Computed values

MgCdZn2O4 (P3m1)
functional: PBE
unit-cell parameter a: 3.359 Å
cell parameter along the c axis: 21.98 Å